Calculated properties

| crystal | space group | case | theory | result | expt. |
|---|---|---|---|---|---|
| K2Sn2S5 | C2/c, monoclinic | - | PBE0 | calculated least direct gap 3.34 eV | - |
| ZnSe (zinc monoselenide) | - | r2SCAN-optimized structure | hybrid DFT (HSE06) | calculated band gap 2.42 eV | band gap = 2.7 eV (bulk) |
| ZrAu2 | I4/mmm, tetragonal | - | r2SCAN0 | lattice constant a 3.556 Å; lattice constant c 8.788 Å | a = 3.53 Å (MoSi2 type) |
| Ruddlesden–Popper Sr3Ti2O7 | - | - | rev-vdW-DF2 | energy of formation -3.32 eV per atom | - |